{"formula": "Y4Sb3", "sg": "I-43d", "xc": "r2SCAN", "density [g/cm³]": 6.10, "energy above competing phases [meV/atom]": 38, "cohesive energy [eV/atom]": 4.63, "states at Fermi level [per eV per atom]": 0.58}
{"formula": "monoclinic Ca2Ti3O8", "sg": "P2/m", "xc": "r2SCAN", "density [g/cm³]": 3.46, "energy above competing phases [meV/atom]": 165, "cohesive energy [eV/atom]": 6.41}
{"formula": "trigonal NaLa3I4", "sg": "P-3m1", "xc": "PBEsol", "density [g/cm³]": 6.28, "states at Fermi level [per eV per atom]": 0.43}
{"formula": "trigonal Na2PbF6", "sg": "P-31m", "xc": "r2SCAN", "density [g/cm³]": 4.77, "energy above competing phases [meV/atom]": -37, "cohesive energy [eV/atom]": 3.71}
{"formula": "cubic Zr4C3O", "sg": "Pm-3m", "xc": "r2SCAN", "density [g/cm³]": 6.78, "energy above competing phases [meV/atom]": 42, "cohesive energy [eV/atom]": 7.55, "states at Fermi level [per eV per atom]": 0.24}
{"formula": "tetragonal ZnSb2", "sg": "P42/ncm", "xc": "r²SCAN+rVV10", "density [g/cm³]": 5.48, "energy above competing phases [meV/atom]": 126, "cohesive energy [eV/atom]": 2.35, "states at Fermi level [per eV per atom]": 0.19}
{"formula": "hexagonal La3PdAl3Ge2", "sg": "P-62m", "xc": "PBE", "density [g/cm³]": 6.03, "energy above competing phases [meV/atom]": 16, "cohesive energy [eV/atom]": 4.55, "states at Fermi level [per eV per atom]": 0.48}
{"formula": "rhombohedral Ca2O(OH)2", "sg": "R-3m", "xc": "r²SCAN+rVV10", "density [g/cm³]": 2.74, "energy above competing phases [meV/atom]": 12, "cohesive energy [eV/atom]": 4.91}
{"formula": "Sr3HgTa2O9", "sg": "P-3m1", "xc": "r2SCAN", "density [g/cm³]": 7.48, "energy above competing phases [meV/atom]": 114, "cohesive energy [eV/atom]": 5.98}
{"formula": "KNa2Li(SO4)2", "sg": "C2/c", "xc": "r2SCAN", "density [g/cm³]": 2.81, "energy above competing phases [meV/atom]": 24, "cohesive energy [eV/atom]": 4.36}
{"formula": "cubic Ra2DyBiO6", "sg": "Fm-3m", "xc": "r2SCAN", "density [g/cm³]": 9.33, "energy above competing phases [meV/atom]": -122}
{"formula": "2H-WSeS", "xc": "r2SCAN", "density [g/cm³]": 8.04, "energy above competing phases [meV/atom]": 8, "cohesive energy [eV/atom]": 5.23}
{"formula": "rhombohedral (H3O)MgF3", "sg": "R3", "xc": "PBEsol", "density [g/cm³]": 2.59}
{"formula": "Ra3Au2", "sg": "C2/m", "xc": "r2SCAN", "density [g/cm³]": 8.11, "energy above competing phases [meV/atom]": 27, "cohesive energy [eV/atom]": 2.82, "states at Fermi level [per eV per atom]": 0.73}
{"formula": "Lu3TlN", "sg": "Pm-3m", "xc": "r2SCAN", "density [g/cm³]": 12.24, "energy above competing phases [meV/atom]": -45, "cohesive energy [eV/atom]": 5.04, "states at Fermi level [per eV per atom]": 0.36}
{"formula": "Pb2(CO3)F2", "sg": "C2", "xc": "r²SCAN+rVV10", "density [g/cm³]": 7.29, "energy above competing phases [meV/atom]": 50, "cohesive energy [eV/atom]": 4.92}
{"formula": "hexagonal Cs6CdTe4", "sg": "P63mc", "xc": "r²SCAN+rVV10", "density [g/cm³]": 4.38, "energy above competing phases [meV/atom]": -16, "cohesive energy [eV/atom]": 2.65}
{"formula": "hexagonal ReO3", "sg": "P6322", "xc": "r2SCAN", "density [g/cm³]": 8.61, "energy above competing phases [meV/atom]": 80, "cohesive energy [eV/atom]": 5.70, "states at Fermi level [per eV per atom]": 0.19, "measured": "ReO3 (Pm-3m): density = 7.43 g/cm³"}
{"formula": "orthorhombic ZrReBe", "sg": "Pnma", "xc": "r2SCAN", "density [g/cm³]": 10.61, "energy above competing phases [meV/atom]": 12, "cohesive energy [eV/atom]": 6.01, "states at Fermi level [per eV per atom]": 0.60}
{"formula": "tetragonal SrLaAlO4", "sg": "I4mm", "xc": "r2SCAN", "density [g/cm³]": 5.94, "energy above competing phases [meV/atom]": -10, "cohesive energy [eV/atom]": 6.40, "measured": "SrLaAlO4 (tetragonal, I4/mmm): density = 5.93 g/cm³"}
{"formula": "triclinic LiUO2(BO3)", "sg": "P1", "xc": "PBEsol", "density [g/cm³]": 5.82}
{"formula": "cubic MgHfRh2", "sg": "Fm-3m", "xc": "r2SCAN", "density [g/cm³]": 10.71, "energy above competing phases [meV/atom]": -57, "cohesive energy [eV/atom]": 5.64, "states at Fermi level [per eV per atom]": 0.20}
{"formula": "tetragonal Ca2YbTl2H2", "sg": "I4/mmm", "xc": "r2SCAN", "density [g/cm³]": 7.31, "energy above competing phases [meV/atom]": 8, "cohesive energy [eV/atom]": 2.75, "states at Fermi level [per eV per atom]": 0.38}
{"formula": "cubic HfO", "sg": "Pm-3m", "xc": "r2SCAN", "density [g/cm³]": 11.77, "cohesive energy [eV/atom]": 7.20, "states at Fermi level [per eV per atom]": 0.717}
{"formula": "monoclinic ThC3", "sg": "C2/m", "xc": "r2SCAN", "density [g/cm³]": 6.73, "energy above competing phases [meV/atom]": 238, "cohesive energy [eV/atom]": 7.25}
{"formula": "tetragonal NaAlTe2", "sg": "I-42d", "xc": "r²SCAN+rVV10", "density [g/cm³]": 3.84, "energy above competing phases [meV/atom]": 8, "cohesive energy [eV/atom]": 3.27}
{"formula": "hexagonal Sr3RhPt2", "sg": "P63/mcm", "xc": "r²SCAN+rVV10", "density [g/cm³]": 7.74, "energy above competing phases [meV/atom]": 68, "cohesive energy [eV/atom]": 4.59, "states at Fermi level [per eV per atom]": 0.33}
{"formula": "tetragonal Ta2Se", "sg": "P4/nmm", "xc": "r²SCAN+rVV10", "density [g/cm³]": 12.94, "energy above competing phases [meV/atom]": -15, "cohesive energy [eV/atom]": 7.00, "states at Fermi level [per eV per atom]": 0.62}
{"formula": "Sc5Ru3", "sg": "P63/mcm", "xc": "r²SCAN+rVV10", "density [g/cm³]": 5.88, "energy above competing phases [meV/atom]": 95, "cohesive energy [eV/atom]": 5.57, "states at Fermi level [per eV per atom]": 0.68}
{"formula": "hexagonal BaCo2In6Ga3", "sg": "P6/mmm", "xc": "r2SCAN", "density [g/cm³]": 7.59, "energy above competing phases [meV/atom]": 15, "cohesive energy [eV/atom]": 3.15, "states at Fermi level [per eV per atom]": 0.18}
{"formula": "trigonal HgZrTeO6", "sg": "P312", "xc": "r2SCAN", "density [g/cm³]": 7.00, "energy above competing phases [meV/atom]": 67, "cohesive energy [eV/atom]": 4.56}
{"formula": "SrGa2As2", "sg": "R-3m", "xc": "r²SCAN+rVV10", "density [g/cm³]": 5.19, "energy above competing phases [meV/atom]": 12, "cohesive energy [eV/atom]": 3.60, "measured": "SrGa2As2 (monoclinic, P2/m): density = 5.175 g/cm³ (200 K, X-ray density)"}